{"formula": "GaFe", "sg": "R3̄m, no. 166", "xc": "DFT-HSE06", "density of states within about 0.4 eV of the Fermi level [states/eV per atom]": 0.258, "spin polarisation near the Fermi level [%]": -52.89, "largest spin moment on one atom [μB]": 2.875}
{"formula": "Pd₄La₂Ge₃As", "sg": "P4mm, no. 99", "case": "neutral missing La atom (next to 4 As, 4 Ge and 8 Pd), vs. pure elements, 30 atoms/cell", "xc": "optB86b-vdW", "remark": "doubtful: it includes the strain energy of another functional's geometry", "formation energy [eV]": 4.71}
{"formula": "In₂Cu₂Ni₂TiHf", "sg": "P4̄m2, no. 115", "case": "In-site Tl (site 1 of 2), substitution level 1/8", "xc": "DFT (LDA)", "remark": "doubtful: it includes the strain energy of another functional's geometry", "substitution energy [eV]": 0.86}
{"formula": "Zr4AlC2Sb", "sg": "P-6m2", "case": "(11-20) surface, 5.0 Å film", "xc": "DFT-PBEsol", "work function [eV]": 3.69}